compound & symmetry & system & theory & remark & base-10 logarithm of the number of vacancies per host atom needed to bind half of the boron atoms at 100 °C & base-10 logarithm of the number of vacancies per host atom needed to bind half of the boron atoms at 400 °C & base-10 logarithm of the number of vacancies per host atom needed to bind half of the boron atoms at 800 °C \\
\hline
C1 W1 & P-6m2 & bound B–vacancy pair, with the vacancy on the C site, & DFT-r2SCAN & not checked against measurements & -35.2 & -19.7 & -12.5 \\
C1 N1 Ti2 & I41/amd & bound B–vacancy pair, with the vacancy on the Ti site, & RPBE on rescaled r²SCAN geometries & not checked against measurements & -53.3 & -29.8 & -18.8 \\